Relaxed structures from a DFT study of a Ga vacancy near the interface of Si3N4 on the polar faces of Al0.25Ga0.75N

They can include metastable forms and reference structures, such as a clean host or a free molecule. Learned potentials proposed many of the starting structures, and made any amorphous part.

A periodic cell (Al20Ga54H21N146Si50, charge +1), relaxed in r2SCAN:
291
Lattice="11.4786 0 0 -0.4415 11.4701 0 -0.3003 -0.2072 23.7841" pbc="T T T"
H 7.233 10.326 0.016
N 10.179 1.204 0.436
N 0.038 6.641 0.531
N 9.167 4.409 0.677
N 6.969 1.982 0.801
N 3.806 2.708 0.842
N 0.743 3.555 0.81
N 6.079 5.024 0.771
N 2.135 8.902 0.772
N 10.534 9.683 0.758
N 4.272 11.087 0.781
N 8.294 7.37 0.913
N 5.239 8.045 0.906
N 3.094 5.81 0.974
N 7.449 10.429 0.997
N 1.589 0.433 1.105
Ga 8.727 2.504 1.247
Al 0.329 1.747 1.349
Ga 10.129 7.867 1.329
Al 9.238 10.97 1.293
Ga 6.515 0.274 1.44
Ga 5.666 3.191 1.417
Ga 10.943 4.886 1.402
Ga 7.83 5.573 1.448
Ga 1.776 7.072 1.371
Al 0.808 10.123 1.392
Ga 3.352 0.902 1.543
Ga 2.56 4.089 1.46
Al 4.774 6.276 1.459
Ga 6.983 8.635 1.542
Ga 3.892 9.331 1.492
N 0.144 1.965 3.157
N 8.764 2.516 3.249
N 0.811 9.814 3.199
N 9.228 10.934 3.212
N 10.959 4.878 3.309
N 10.089 7.838 3.284
N 6.548 0.196 3.381
N 3.697 1.009 3.381
N 5.672 3.337 3.367
N 2.582 4.061 3.402
N 7.827 5.547 3.368
N 4.829 6.328 3.373
N 1.754 7.091 3.355
N 6.951 8.61 3.449
N 3.91 9.313 3.415
Ga 10.096 1.222 3.946
Ga 6.982 2.008 3.944
Ga 9.206 4.285 3.946
Al 3.054 5.823 3.936
Ga 10.564 9.672 3.922
Ga 3.9 2.765 4.019
Ga 0.811 3.528 3.97
Al 6.097 5.064 3.984
Ga -0.026 6.631 3.983
Ga 8.334 7.341 3.977
Al 5.224 8.077 4.016
Al 2.158 8.853 3.995
Ga 7.472 10.422 3.973
Ga 4.351 11.12 4.063
N 10.101 1.225 5.891
N 6.992 1.956 5.911
N 0.785 3.552 5.919
N 9.26 4.299 5.898
N 6.117 5.047 5.867
N 3.009 5.841 5.856
N -0.02 6.564 5.936
N 8.344 7.359 5.913
N 5.201 8.127 5.896
N 2.181 8.842 5.895
N 10.546 9.652 5.872
N 7.44 10.451 5.923
N 3.911 2.765 5.952
N 4.394 11.118 6.004
N 1.724 0.461 6.093
Al 6.567 0.208 6.539
Ga 0.395 1.742 6.532
Ga 8.77 2.499 6.511
Ga 5.684 3.265 6.544
Ga 2.575 4.051 6.535
Al 10.99 4.807 6.516
Ga 7.886 5.558 6.498
Ga 4.783 6.319 6.524
Al 1.73 7.093 6.494
Ga 10.123 7.877 6.524
Ga 6.987 8.641 6.506
Al 3.903 9.36 6.533
Ga 0.847 10.137 6.523
Ga 9.229 10.914 6.543
Ga 3.485 0.966 6.557
N 6.552 0.212 8.443
N 10.999 4.793 8.416
N 7.836 5.553 8.436
N 1.735 7.091 8.385
N 3.931 9.324 8.423
N 3.451 1.004 8.547
N 0.419 1.708 8.537
N 8.765 2.501 8.455
N 5.644 3.285 8.503
N 2.619 4.006 8.496
N 4.835 6.313 8.485
N 10.113 7.909 8.47
N 6.954 8.623 8.451
N 0.854 10.177 8.53
N 9.224 10.913 8.496
Ga 9.208 4.31 9.025
Ga -0.033 6.603 9.023
Ga 8.325 7.358 9.012
Al 5.232 8.087 9.032
Al 1.729 0.452 9.14
Ga 10.095 1.235 9.107
Ga 6.992 1.995 9.092
Al 3.912 2.76 9.107
Ga 0.846 3.519 9.129
Al 6.119 5.033 9.052
Ga 3.029 5.813 9.092
Ga 2.162 8.852 9.112
Ga 7.442 10.404 9.082
Ga 4.325 11.129 9.066
Ga 10.568 9.688 9.184
N 8.35 7.38 10.924
N 5.218 8.082 10.922
N 3.911 2.765 11.014
N 9.2 4.31 10.952
N 6.137 5.001 10.95
N 2.973 5.838 11.049
N -0.012 6.641 10.95
N 7.441 10.406 11.046
N 4.272 11.044 11.011
N 1.698 0.453 11.088
N 10.077 1.294 11.057
N 7.047 1.976 11.069
N 0.825 3.495 11.139
N 2.186 8.8 11.085
N 10.565 9.751 11.21
Ga 10.97 4.866 11.523
Ga 6.476 0.161 11.583
Al 0.361 1.703 11.646
Al 8.793 2.576 11.578
Ga 5.683 3.228 11.625
Ga 7.871 5.62 11.575
Ga 4.793 6.27 11.553
Ga 10.103 7.899 11.597
Ga 6.99 8.595 11.56
Al 3.933 9.263 11.604
Ga 3.486 0.962 11.702
Al 1.672 7.068 11.673
Ga 2.61 4.053 11.771
Ga 9.14 11.022 11.75
Ga 0.948 10.117 11.852
H 0.245 1.511 13.23
H 3.761 1.131 13.29
N 6.1 -0.008 13.417
N 8.937 2.945 13.387
N 10.786 5.201 13.452
N 8.068 5.773 13.499
N 5.009 6.105 13.46
N 9.988 7.812 13.494
N 6.975 8.284 13.452
N 1.397 7.137 13.554
N 4.055 8.687 13.559
N 5.58 3.139 13.738
N 2.966 4.277 13.674
N 9.024 -0.007 13.803
N 1.566 9.819 13.814
H 6.557 3.38 13.949
H -0.027 4.532 13.867
Si 9.141 4.564 13.935
H 4.258 9.623 13.95
Si 8.389 7.418 14.008
Si 5.486 7.624 14.046
Si -0.22 6.835 14.118
Si 4.583 4.649 14.225
H 0.444 2.657 14.291
Si 2.382 8.34 14.316
Si 5.605 1.33 14.428
H 9.325 10.969 14.351
Si 6.961 11.173 14.482
Si 8.836 1.715 14.56
N 0.544 3.395 15.003
N 7.256 1.376 15.138
Si 2.152 3.921 15.138
Si 0.887 10.596 15.105
N 1.521 0.801 15.37
N 10.662 10.646 15.529
N 9.193 4.322 15.605
N 3.342 2.76 15.722
N 8.458 7.859 15.715
N 4.651 0.476 15.76
N 10.09 1.837 15.766
N 5.683 7.653 15.758
N 6.581 10.175 15.791
N -0.39 6.792 15.87
Si 10.605 3.459 16.028
N 4.716 4.836 15.955
N 2.803 8.043 16.009
Si -0.11 0.806 16.131
Si 3.018 1.176 16.128
H 9.034 5.118 16.209
N 1.946 5.267 16.254
Si 7.029 8.587 16.301
N 1.274 10.02 16.747
Si 4.543 3.35 16.849
Si 9.797 7.583 16.751
Si 4.367 7.931 16.752
Si 5.264 10.871 16.776
H 6.42 2.063 16.929
Si 0.486 5.756 17.01
Si 3.442 5.402 17.061
Si -0.377 10.197 17.15
N 4.231 9.584 17.377
N 11.069 4.208 17.469
Si 2.497 9.166 17.453
N 5.688 2.359 17.582
H 6.801 6.044 17.695
N 2.585 1.355 17.779
N 10.29 8.915 17.793
N -0.149 0.316 17.859
N 9.39 6.432 17.944
N 6.839 0.121 18.034
N 4.054 6.705 17.957
N 7.069 8.765 18.013
H 1.972 0.64 18.147
N 3.486 4.003 18.052
N 0.595 6.748 18.445
H 8.736 2.139 18.488
Si 7.918 5.991 18.651
Si 7.357 10.359 18.739
Si 2.664 2.728 18.796
Si 10.048 3.885 18.906
Si 5.902 1.274 19.02
N 9.63 2.204 18.968
N 8.344 4.428 19.2
Si 10.557 6.511 19.229
N 2.1 8.849 19.186
Si 10.346 0.683 19.27
N 8.965 10.67 19.353
Si 10.097 9.296 19.494
Si 6.49 8.125 19.579
Si 4.267 6.28 19.683
N 4.967 -0.069 19.814
N 1.298 3.026 19.832
Si 1.596 7.27 19.793
N 10.923 4.975 19.929
N 3.813 2.295 19.969
N 5.411 4.9 20.02
N 2.555 5.859 20.122
N 7.489 6.862 20.105
N 4.882 7.923 20.133
N 6.391 2.476 20.237
N 9.888 7.771 20.173
N 6.624 9.754 20.177
Si 7.101 4.045 20.3
N 2.128 0.32 20.353
N -0.04 9.888 20.448
Si 1.705 10.063 20.428
Si 1.12 4.658 20.462
Si 4.883 3.367 20.62
Si 3.76 0.737 20.651
Si 4.768 9.736 20.665
Si 1.107 1.588 20.904
N 10.968 0.934 20.987
H -0.403 10.701 20.963
Si 8.685 7.375 21.328
N 0.696 7.37 21.408
H 0.159 8.237 21.373
N 3.119 9.879 21.53
Si 7.245 10.099 21.775
N 8.342 0.293 21.99
N 7.332 4.324 22.038
N 0.778 4.833 22.173
N 9.54 6.03 22.213
N 8.197 8.754 22.173
H 7.532 0.844 22.297
N 4.051 0.939 22.329
N 4.486 3.642 22.275
N 5.513 10.15 22.267
Si 9.781 1.265 22.359
N 1.635 2.262 22.411
N 10.093 3.045 22.359
H 5.446 6.134 22.396
Si -0.168 6.245 22.501
Si 8.945 4.409 22.689
Si 5.748 4.748 22.805
Si 4.03 10.828 22.819
Si 3.407 2.401 22.911
Si 0.35 3.358 22.881
H 1.947 8.64 23.539
H 10.127 9.429 23.522
H 7.932 7.317 23.686
H 4.971 7.894 23.669

A periodic cell (Al20Ga54H21N146Si50, charge +2, net moment 1 μB), relaxed in r2SCAN:
291
Lattice="11.4786 0 0 -0.4415 11.4701 0 -0.3003 -0.2072 23.7841" pbc="T T T"
H 7.195 10.329 0.017
N 10.132 1.218 0.441
N 0.037 6.65 0.528
N 1.502 0.484 0.657
N 9.169 4.404 0.67
N 6.957 1.975 0.785
N 3.791 2.69 0.847
N 0.742 3.56 0.794
N 6.087 5.013 0.767
N 2.133 8.912 0.782
N 10.546 9.698 0.824
N 4.252 11.068 0.768
N 8.312 7.366 0.913
N 5.269 8.013 0.873
N 3.096 5.818 0.973
N 7.427 10.429 0.998
Ga 3.203 0.862 1.224
Ga 8.715 2.498 1.236
Al 0.849 10.269 1.164
Al 0.328 1.725 1.311
Ga 1.776 7.064 1.338
Ga 10.144 7.859 1.298
Al 9.209 10.998 1.27
Ga 6.484 0.282 1.404
Ga 5.659 3.179 1.367
Ga 2.539 4.104 1.42
Ga 10.941 4.876 1.392
Ga 7.838 5.563 1.428
Al 4.775 6.253 1.44
Ga 6.998 8.625 1.524
Ga 3.939 9.281 1.453
N 1.726 10.447 3.042
N 0.204 1.891 3.132
N 2.557 11.382 3.09
N 9.166 10.965 3.204
N 8.725 2.509 3.251
N 5.637 3.304 3.342
N 10.957 4.894 3.303
N 1.724 7.177 3.345
N 10.134 7.878 3.273
N 6.414 0.208 3.359
N 2.535 4.087 3.377
N 7.839 5.539 3.354
N 4.845 6.278 3.365
N 6.994 8.594 3.438
N 4.039 9.164 3.387
Ga 10.12 1.274 3.927
Ga 6.973 1.995 3.947
Ga 0.764 3.476 3.95
Ga 9.214 4.266 3.941
Al 3.031 5.873 3.896
Al 6.125 5.048 3.973
Ga -0.021 6.621 4.002
Ga 8.34 7.306 3.978
Al 5.307 7.986 4.028
Al 2.321 8.804 4.034
Ga 10.186 9.615 4.027
Ga 7.37 10.442 3.965
Ga 3.936 3.103 4.11
Ga 4.337 10.957 4.076
N 3.002 5.838 5.827
N 10.097 1.228 5.878
N 6.983 1.943 5.904
N 3.897 2.745 5.935
N 0.771 3.541 5.904
N 9.255 4.294 5.89
N 6.115 5.022 5.852
N -0.019 6.559 5.939
N 8.355 7.352 5.905
N 5.216 8.103 5.899
N 2.188 8.845 5.888
N 10.54 9.651 5.865
N 7.421 10.45 5.908
N 1.712 0.459 5.983
N 4.37 11.105 5.981
Al 6.548 0.206 6.545
Ga 0.413 1.71 6.528
Ga 8.771 2.493 6.512
Ga 2.531 4.055 6.548
Al 10.984 4.79 6.519
Ga 7.885 5.544 6.505
Ga 4.78 6.297 6.53
Al 1.728 7.087 6.502
Ga 6.995 8.633 6.52
Ga 0.864 10.185 6.53
Ga 3.423 0.935 6.566
Ga 5.696 3.245 6.567
Ga 10.129 7.853 6.554
Al 3.916 9.338 6.557
Ga 9.205 10.949 6.559
N 6.542 0.204 8.436
N 10.995 4.788 8.413
N 7.83 5.548 8.432
N 1.736 7.085 8.382
N 3.931 9.317 8.426
N 3.448 0.999 8.536
N 0.412 1.704 8.532
N 8.757 2.496 8.45
N 5.635 3.277 8.502
N 2.614 3.999 8.489
N 4.831 6.302 8.48
N 10.112 7.906 8.475
N 6.954 8.618 8.451
N 0.848 10.167 8.518
N 9.217 10.909 8.491
Ga 9.205 4.304 9.032
Ga -0.032 6.593 9.034
Ga 8.322 7.351 9.024
Al 5.231 8.079 9.041
Al 1.72 0.448 9.143
Ga 10.096 1.237 9.115
Ga 6.99 1.986 9.102
Al 3.903 2.747 9.117
Ga 0.835 3.505 9.138
Al 6.114 5.026 9.063
Ga 3.026 5.806 9.103
Ga 2.154 8.849 9.123
Ga 7.435 10.401 9.095
Ga 4.315 11.128 9.082
Ga 10.568 9.69 9.197
N 8.347 7.375 10.926
N 5.215 8.076 10.922
N 3.907 2.759 11.015
N 9.197 4.307 10.951
N 6.133 4.994 10.954
N -0.014 6.637 10.952
N 7.436 10.405 11.048
N 4.269 11.039 11.015
N 1.689 0.445 11.079
N 10.07 1.29 11.058
N 7.042 1.973 11.067
N 0.823 3.492 11.14
N 2.97 5.83 11.052
N 2.183 8.795 11.084
N 10.559 9.749 11.208
Ga 10.967 4.862 11.532
Ga 6.47 0.159 11.595
Al 8.791 2.574 11.584
Ga 5.677 3.221 11.634
Ga 7.868 5.616 11.587
Ga 4.791 6.266 11.562
Ga 10.101 7.898 11.605
Ga 6.988 8.592 11.567
Al 3.931 9.259 11.612
Ga 3.471 0.952 11.714
Al 0.357 1.696 11.651
Al 1.67 7.065 11.682
Ga 2.608 4.043 11.772
Ga 9.136 11.021 11.764
Ga 0.945 10.113 11.862
H 0.242 1.512 13.232
H 3.696 1.111 13.288
N 6.107 0.008 13.426
N 8.936 2.947 13.389
N 10.783 5.204 13.454
N 8.064 5.773 13.502
N 5.002 6.109 13.464
N 9.99 7.817 13.496
N 6.975 8.285 13.452
N 1.4 7.133 13.557
N 4.055 8.69 13.559
N 5.588 3.138 13.746
N 2.978 4.269 13.683
N 9.034 -0.007 13.802
N 1.565 9.819 13.811
H 6.568 3.384 13.943
H -0.029 4.535 13.873
Si 9.138 4.567 13.94
Si 8.392 7.419 14.011
H 4.257 9.626 13.952
Si -0.22 6.84 14.12
Si 5.487 7.629 14.051
Si 4.6 4.654 14.238
H 0.451 2.667 14.295
Si 2.381 8.341 14.321
H 9.336 10.971 14.356
Si 5.641 1.34 14.453
Si 6.972 11.174 14.486
Si 8.85 1.719 14.565
N 0.546 3.408 15.004
Si 0.894 10.606 15.102
N 7.277 1.378 15.155
Si 2.149 3.934 15.154
N 1.533 0.811 15.368
N 10.67 10.659 15.527
N 9.191 4.325 15.609
N 3.345 2.778 15.726
N 8.461 7.864 15.714
N 4.665 0.494 15.763
N 10.102 1.846 15.767
N 5.686 7.659 15.76
N 6.587 10.179 15.792
N -0.387 6.801 15.871
Si 10.608 3.469 16.032
N 4.73 4.846 15.961
N 2.806 8.051 16.011
Si -0.097 0.816 16.131
Si 3.029 1.184 16.125
H 9.03 5.122 16.211
N 1.953 5.28 16.259
Si 7.034 8.591 16.301
Si 9.8 7.595 16.75
N 1.281 10.03 16.743
Si 4.371 7.945 16.753
Si 5.271 10.877 16.777
H 6.434 2.076 16.934
Si 4.558 3.363 16.858
Si 0.49 5.769 17.013
Si 3.45 5.414 17.064
Si -0.37 10.206 17.147
N 4.238 9.595 17.381
N 11.072 4.224 17.468
Si 2.503 9.178 17.451
N 5.703 2.373 17.588
H 6.798 6.059 17.701
N 2.606 1.366 17.779
N 10.295 8.926 17.792
N -0.138 0.326 17.858
N 9.389 6.446 17.943
N 6.851 0.128 18.034
N 4.061 6.718 17.959
N 7.077 8.772 18.013
H 1.985 0.653 18.139
N 3.496 4.014 18.054
N 0.597 6.761 18.447
H 8.752 2.147 18.461
Si 7.92 6.004 18.651
Si 7.37 10.366 18.736
Si 2.662 2.744 18.791
Si 10.053 3.898 18.904
Si 5.925 1.28 19.017
N 9.634 2.216 18.965
N 8.345 4.438 19.194
Si 10.555 6.526 19.226
N 2.104 8.863 19.185
Si 10.354 0.697 19.265
N 8.974 10.682 19.355
Si 10.105 9.309 19.493
Si 6.495 8.132 19.575
Si 4.267 6.294 19.683
N 4.977 -0.046 19.82
N 1.276 3.042 19.796
Si 1.599 7.285 19.791
N 10.916 4.992 19.932
N 3.786 2.325 19.998
N 5.414 4.916 20.032
N 2.558 5.873 20.121
N 7.491 6.872 20.11
N 4.887 7.936 20.133
N 6.387 2.487 20.238
N 9.894 7.786 20.174
N 6.632 9.762 20.177
Si 7.104 4.054 20.291
N 2.133 0.333 20.352
Si 1.116 4.671 20.449
Si 1.706 10.078 20.422
N -0.035 9.903 20.453
Si 3.761 0.756 20.646
Si 4.885 3.382 20.617
Si 4.777 9.743 20.652
Si 1.116 1.613 20.889
N 10.977 0.952 20.986
H -0.395 10.72 20.963
Si 8.688 7.391 21.323
N 0.704 7.395 21.416
H 0.163 8.261 21.369
N 3.127 9.885 21.524
Si 7.258 10.109 21.769
N 8.347 0.301 21.981
N 7.344 4.327 22.033
N 0.775 4.859 22.165
N 9.539 6.046 22.219
N 8.21 8.767 22.191
N 4.047 0.947 22.338
H 7.536 0.853 22.285
Si 9.785 1.275 22.345
N 4.506 3.654 22.285
N 5.524 10.156 22.269
N 1.671 2.341 22.359
N 10.104 3.055 22.355
H 5.472 6.15 22.406
Si -0.17 6.262 22.479
Si 8.956 4.415 22.677
Si 5.769 4.756 22.791
Si 4.034 10.826 22.788
Si 3.402 2.43 22.875
Si 0.362 3.379 22.861
H 1.943 8.636 23.546
H 5.018 7.843 23.636
H 10.158 9.458 23.58
H 7.957 7.312 23.684

A periodic cell (Al20Ga54H21N146Si50, charge +2, net moment 1 μB), relaxed in r2SCAN:
291
Lattice="11.4786 0 0 -0.4415 11.4701 0 -0.3003 -0.2072 23.7841" pbc="T T T"
H 7.249 10.314 0.009
N 10.177 1.198 0.429
N 0.001 6.638 0.493
N 9.155 4.411 0.677
N 2.166 8.922 0.656
N 10.515 9.653 0.726
N 6.966 1.991 0.786
N 3.782 2.722 0.839
N 0.733 3.54 0.811
N 6.02 5.028 0.777
N 4.281 11.095 0.773
N 8.234 7.348 0.88
N 5.21 8.031 0.903
N 7.451 10.423 0.993
N 1.574 0.375 1.146
Ga 8.724 2.499 1.237
Al 0.344 1.696 1.316
Ga 1.674 7.18 1.313
Ga 10.057 7.851 1.295
Al 0.805 10.081 1.303
Al 9.244 10.962 1.272
Ga 6.527 0.283 1.421
Ga 5.656 3.179 1.418
Ga 10.935 4.887 1.387
Ga 7.802 5.555 1.446
Ga 3.325 0.874 1.492
Ga 2.508 4.024 1.528
Al 4.782 6.296 1.536
Ga 6.965 8.636 1.534
Ga 3.89 9.343 1.465
N 2.976 5.878 1.65
N 0.127 1.976 3.149
N 1.246 7.78 3.136
N 0.802 9.371 3.092
N 8.799 2.514 3.244
N 9.272 10.921 3.197
N 3.751 0.956 3.345
N 11.012 4.902 3.3
N 9.931 7.826 3.252
N 6.587 0.202 3.369
N 5.668 3.312 3.374
N 7.846 5.509 3.362
N 4.96 6.326 3.421
N 6.937 8.627 3.439
N 3.953 9.315 3.399
N 2.59 3.914 3.452
Al 3.236 5.646 3.761
Ga 7.018 2.01 3.946
Ga 9.238 4.28 3.947
Ga 10.503 9.578 3.908
Ga 10.084 1.201 3.963
Ga 0.809 3.534 4.018
Al 6.159 5.014 4.015
Ga -0.174 6.694 3.977
Ga 8.255 7.316 3.987
Al 5.255 8.081 4.045
Ga 7.497 10.418 3.97
Ga 3.936 2.695 4.068
Al 2.284 9.002 4.11
Ga 4.442 11.106 4.084
N 3 5.859 5.703
N 10.563 9.642 5.848
N 10.119 1.218 5.894
N 7.016 1.953 5.91
N 0.784 3.548 5.938
N 9.274 4.3 5.894
N 6.129 5.027 5.885
N -0.02 6.574 5.907
N 8.338 7.351 5.918
N 5.211 8.135 5.911
N 2.211 8.868 5.934
N 7.456 10.447 5.918
N 1.743 0.456 5.975
N 3.928 2.747 5.977
N 4.417 11.117 6.011
Ga 0.435 1.708 6.534
Ga 8.793 2.495 6.519
Ga 2.584 4.055 6.502
Al 10.996 4.809 6.522
Ga 7.896 5.55 6.517
Ga 4.781 6.316 6.491
Al 1.739 7.093 6.454
Ga 10.12 7.88 6.535
Ga 7.001 8.643 6.525
Ga 0.848 10.183 6.542
Ga 9.245 10.909 6.544
Al 6.59 0.209 6.551
Ga 3.461 0.945 6.577
Ga 5.701 3.246 6.567
Al 3.938 9.372 6.578
N 6.566 0.209 8.449
N 11.006 4.797 8.413
N 7.844 5.548 8.444
N 1.749 7.08 8.351
N 3.945 9.325 8.446
N 0.434 1.702 8.533
N 8.78 2.498 8.458
N 5.657 3.276 8.514
N 2.632 4.01 8.469
N 4.833 6.307 8.459
N 10.121 7.907 8.468
N 6.963 8.62 8.46
N 0.86 10.174 8.53
N 9.236 10.907 8.492
N 3.458 0.995 8.554
Ga 9.218 4.306 9.033
Al 6.122 5.03 9.049
Ga -0.02 6.603 9.02
Ga 8.334 7.354 9.02
Al 5.24 8.079 9.036
Ga 10.113 1.231 9.11
Ga 7.009 1.99 9.102
Al 3.918 2.75 9.098
Ga 0.854 3.514 9.113
Ga 3.034 5.809 9.087
Ga 2.165 8.847 9.107
Ga 7.455 10.402 9.092
Ga 4.336 11.135 9.084
Al 1.738 0.448 9.155
Ga 10.579 9.687 9.194
N 6.14 5.001 10.949
N -0.004 6.64 10.945
N 8.357 7.377 10.927
N 5.223 8.072 10.922
N 3.917 2.76 11.011
N 9.207 4.307 10.954
N 4.281 11.039 11.021
N 1.702 0.447 11.096
N 10.084 1.29 11.058
N 7.055 1.973 11.074
N 0.833 3.496 11.127
N 2.978 5.829 11.051
N 2.19 8.791 11.079
N 7.449 10.403 11.051
N 10.57 9.748 11.21
Ga 10.976 4.866 11.521
Ga 6.484 0.156 11.591
Al 0.367 1.703 11.648
Al 8.803 2.572 11.582
Ga 5.691 3.226 11.615
Ga 7.878 5.617 11.578
Ga 4.8 6.266 11.555
Ga 10.109 7.898 11.601
Ga 6.996 8.591 11.562
Al 3.937 9.257 11.602
Ga 3.489 0.951 11.709
Ga 2.618 4.036 11.736
Al 1.676 7.065 11.675
Ga 9.148 11.019 11.757
Ga 0.952 10.11 11.854
H 0.251 1.552 13.233
H 3.746 1.133 13.289
N 6.114 -0.005 13.422
N 8.938 2.945 13.389
N 10.782 5.202 13.448
N 8.061 5.769 13.501
N 4.99 6.108 13.467
N 9.992 7.814 13.496
N 6.975 8.279 13.451
N 1.409 7.115 13.559
N 4.055 8.687 13.557
N 2.996 4.249 13.698
N 9.038 -0.007 13.804
N 5.596 3.14 13.75
N 1.564 9.807 13.812
H 6.581 3.376 13.937
H -0.033 4.532 13.864
Si 9.138 4.565 13.936
H 4.257 9.625 13.945
Si 8.393 7.415 14.008
Si 5.485 7.632 14.048
Si -0.221 6.835 14.118
Si 4.634 4.652 14.25
H 0.45 2.676 14.293
Si 2.384 8.334 14.321
Si 5.641 1.331 14.436
H 9.34 10.97 14.355
Si 6.977 11.172 14.485
Si 8.85 1.716 14.561
N 0.54 3.414 15.008
N 7.275 1.376 15.15
Si 0.891 10.597 15.099
Si 2.129 3.952 15.175
N 1.529 0.806 15.354
N 10.668 10.654 15.526
N 9.189 4.327 15.607
N 3.327 2.794 15.717
N 8.459 7.86 15.713
N 4.66 0.503 15.755
N 10.101 1.845 15.767
N 5.683 7.657 15.758
N 6.585 10.179 15.793
N -0.39 6.796 15.87
Si 10.599 3.469 16.037
N 4.738 4.846 15.969
N 2.806 8.046 16.012
Si -0.101 0.811 16.126
Si 3.025 1.182 16.106
H 9.025 5.125 16.207
N 1.951 5.293 16.264
Si 7.032 8.59 16.299
N 1.278 10.029 16.743
Si 9.796 7.59 16.75
Si 4.371 7.949 16.752
Si 5.269 10.882 16.774
H 6.433 2.076 16.935
Si 4.563 3.367 16.86
Si 0.48 5.771 17.016
Si 3.452 5.42 17.067
Si -0.372 10.202 17.147
Si 2.501 9.177 17.45
N 4.234 9.599 17.374
N 11.072 4.221 17.474
N 5.7 2.373 17.587
H 6.803 6.042 17.688
N 2.592 1.376 17.758
N 10.292 8.922 17.79
N -0.139 0.324 17.855
N 9.39 6.438 17.945
N 6.842 0.133 18.033
N 3.486 4.01 18.043
N 4.063 6.72 17.961
N 7.069 8.771 18.01
H 1.952 0.67 18.101
N 0.592 6.759 18.447
H 8.738 2.151 18.48
Si 7.917 5.997 18.649
Si 7.359 10.366 18.732
Si 2.661 2.737 18.79
Si 10.05 3.895 18.913
Si 5.909 1.281 19.024
N 9.632 2.214 18.963
N 8.345 4.437 19.212
Si 10.553 6.521 19.232
N 2.102 8.859 19.183
Si 10.347 0.691 19.259
N 8.967 10.679 19.347
Si 10.097 9.304 19.491
Si 6.486 8.135 19.573
Si 4.268 6.297 19.687
N 4.968 -0.055 19.815
N 1.292 3.036 19.821
Si 1.595 7.281 19.788
N 10.925 4.986 19.939
N 3.804 2.309 19.968
N 5.404 4.912 20.027
N 2.557 5.87 20.122
N 7.478 6.868 20.1
N 4.879 7.937 20.137
N 6.382 2.488 20.244
N 9.883 7.781 20.172
N 6.623 9.765 20.171
N 2.126 0.331 20.341
Si 7.092 4.057 20.302
N -0.039 9.895 20.448
Si 1.703 10.075 20.42
Si 1.124 4.667 20.459
Si 3.756 0.749 20.645
Si 4.873 3.379 20.619
Si 4.767 9.746 20.658
Si 1.105 1.598 20.893
N 10.966 0.945 20.98
H -0.403 10.707 20.963
Si 8.672 7.385 21.315
N 0.692 7.375 21.405
H 0.159 8.246 21.369
N 3.118 9.891 21.527
Si 7.244 10.107 21.766
N 8.34 0.3 21.985
N 7.314 4.331 22.049
N 0.788 4.843 22.183
N 9.519 6.029 22.195
N 8.19 8.76 22.171
H 7.531 0.852 22.294
N 4.045 0.952 22.328
Si 9.78 1.267 22.343
N 4.457 3.663 22.275
N 5.513 10.158 22.264
N 1.627 2.273 22.402
N 10.088 3.053 22.363
H 5.432 6.146 22.403
Si -0.195 6.245 22.465
Si 8.931 4.414 22.684
Si 5.731 4.754 22.802
Si 4.034 10.84 22.806
Si 3.387 2.41 22.9
Si 0.344 3.361 22.872
H 2.015 8.703 23.428
H 10.075 9.398 23.493
H 7.855 7.285 23.654
H 4.955 7.864 23.666
